DFT results

When the band of the Si-O stretch of OH bonded to Si (mixed with the bend of OH bonded to Si; motion of the slab's own bonds; 4 modes per cell) at the reacting site before the step O-H* + Si(nPr)(OMe)3 → O-Si(nPr)(OMe)2* + MeOH on (101) surface of α-cristobalite SiO₂ with 4.9 Q³ silanols/nm² (simulation cell of 1.6 nm²) is calculated with DFT (PBEsol) (remark: not checked against measurements), the infrared intensity per cell for polarization perpendicular to the surface is 270 km/mol. We ran DD-r2SCAN + one-dimensional multiphonon theory with HSE06 coupling on ruthenium replacing gallium in GaN (μ_tot(q = +2) = 1 μB, μ_tot(q = +1) = 0 μB) (remark: other routes probably dominate; such values missed their lab check badly, and real capture can be far faster) and found that its direct nonradiative multiphonon hole capture cross section at T = 300 K, initial charge state +1 is 4.7e-20 cm². We ran DFT-LDA on wurtzite GaN doped with 16.7% Gd on the cation sites ((0001) film, +2% biaxial strain, one Ga₄₀Gd₈N₄₈ SQS) (remark: not checked against measurements) and found that its longitudinal wave velocity along the c axis at constant electric displacement is 6.57 km s⁻¹. When Hf(NMe2)4 adsorbed on bare rutile SnO2(110) (coverage 0.78 × 10¹⁴ cm⁻², molecular state) is calculated with r2SCAN+rVV10 (remark: not checked against measurements; the gap nearly closes, so it's sensitive to the cell and method; depends on the slab's thickness), the adsorption energy (negative if bound) is -4.32 eV. We ran ωB97M-V//ωB97X-D3(BJ) on gaseous Ga(SiH3)3 (name: tris(silyl)gallium) (remark: not checked against measurements) and found that its IE_v is 9.05 eV, its adiabatic IP is 8.20 eV, its vertical first electron affinity is 1.11 eV, its EA (adiabatic) is 1.42 eV and its first VDE of the corresponding monoanion is 1.94 eV. We ran ωB97M-V//ωB97X-D3(BJ) on the gas-phase dissociation IrMe → Ir + CH3 (remark: not checked against measurements) and found that its D_0 is 2.85 eV. When non-polar orthorhombic (Pbcn) HfO2 with Sn on 3.12% of the cation sites (stress-free, one quasi-random Hf31SnO64 cell) is calculated with DFT (PBEsol) (remark: not checked against measurements), the short lattice constant of the pseudocubic cell is 4.903 angstrom, the middle pseudocubic lattice parameter is 5.200 angstrom and the largest of the three pseudocubic cell lengths is 5.715 angstrom. When electron-impact ion-pair formation from gas-phase OsOF₃ giving OsF₃⁺ and O⁻ is calculated with ωB97M-V//ωB97X-D3(BJ) (remark: not checked against measurements; unsure, as CCSD(T) disagrees), the minimum energy thermochemically required for the reaction at 0 K is 13.38 eV.